Formula, System, Theory, Zero-point correction to the activation barrier (from the adsorbed state) [eV], Zero-point correction to the transition-state energy (relative to the separated reactants) [eV], Zero-point correction to the adsorption energy before reaction [eV], Zero-point correction to the reaction energy (from the separated reactants to the product) [eV]
"H-covered Si(110) surface, apart from the reacting sites", "reaction Si2H6(g) → Si2H5* + H* (dissociative adsorption) at two top atoms that face each other across a trough (bare Si and bare Si), 1.25 nm² surface cell", r2SCAN+rVV10, -0.06, -0.06, 0.00, 0.06